According to r2SCAN, a nanosheet of Ga3TeSe2 (remark: doubtful: it includes the strain energy of another functional's geometry) has an energy of mixing from GaSe and GaTe as such sheets of 6.670 meV/atom.
At the r2SCAN level, a nanosheet of Ga2TeSe (remark: doubtful: it includes the strain energy of another functional's geometry) shows an energy of mixing from GaSe and GaTe as such sheets of 9.936 meV/atom.
According to revPBE+D3(BJ), a sheet of Ga6Te5Se (remark: doubtful: it includes the strain energy of another functional's geometry) has an energy of mixing from GaSe and GaTe as such sheets of 4.826 meV/atom.